Simulation summary

Au$_2$LaY (space group P4/mmm, No. 123) / r²SCAN / V/N: 25 A^3/atom
C$_{16}$H$_{13}$N$_3$O$_5$S (space group P$\bar{1}$, No. 2) / r²SCAN+rVV10 shifted to the HSE06 gap / refractive index at 589 nm for light polarized at 30° to b: 1.55 / refractive index n at 26° from [100] (λ = 589 nm): 2.00 / RI at 589 nm (8° from the c axis): 2.17